First-principles data

PBEsol gives Bi3Sb2Te5 (space group R-3m, No. 166) (uniaxial [0001] strain of -1%) a mean lateral strain ε_lat of 0.281 %.

r2SCAN gives SrGaAl2Si (space group P-3m1) (-2% uniaxial strain along [1-100]) a mean lateral strain ε_lat of 0.686 %.

PBEsol gives Li2SbNbO6 (space group R-3, No. 148) (uniaxial [11-20] strain of +2%) a mean lateral strain ε_lat of -0.440 %.

PBEsol gives Hf2NbN3 (space group P-3m1, No. 164) (uniaxial [0001] strain of +4.5%) a mean lateral strain ε_lat of -1.366 %.

LDA predicts that BAl5N5P (space group P3m1, No. 156) (uniaxial [0001] strain of +0.8%) has a mean lateral strain ε_lat of -0.144 %.

PBE+D3(BJ) gives TiSSe (space group P-3m1, No. 164) (uniaxial [1-100] strain of -1%) a mean lateral strain ε_lat of 0.199 %.

PBEsol gives hexagonal LiIO3 (uniaxial [0001] strain of +2%) a mean lateral strain ε_lat of -0.175 %.

LDA predicts that ordered AlP0.5As0.5 (space group P3m1, No. 156) (uniaxial [11-20] strain of +1.5%) has a mean lateral strain ε_lat of -0.399 %.

PBEsol predicts that TiCoSi (space group P-62m, No. 189) (uniaxial [0001] strain of -1.5%) has a mean lateral strain ε_lat of 0.513 %.

PBE+D3(BJ) predicts that MoVS2Te2 (space group P3m1) (-0.75% uniaxial strain along [1-100]) has a mean lateral strain ε_lat of 0.158 %.

PBE predicts that MoN (space group P63/mmc, No. 194) (uniaxial [0001] strain of -1.5%) has a mean lateral strain ε_lat of 0.406 %.

PBEsol predicts that OsTcO6 (space group P4/mmm, No. 123) (uniaxial [001] strain of +0.5%) has a mean lateral strain ε_lat of -0.046 %.